{"compound": "GaN", "system": "ruthenium interstitial (Ru_i), charge +1, spin 1/2, about Cs symmetry, nucleus: Ga with 4 N at 1.94 to 1.95 Å, 4.12 Å from the atom with the most spin, mean of 2 alike", "method": "HSE06", "remark": "this charge is never the stable one; the isotropic part lacks core polarization", "Fermi contact term for ⁶⁹Ga [MHz]": 27.9, "dipolar hyperfine coupling T(⁶⁹Ga) (A∥ = A_iso + 2T) [MHz]": 0.92}